Simulation summary

## CsRbHgO2 (No. 107)
r2SCAN results
electron effective mass: 0.82 m0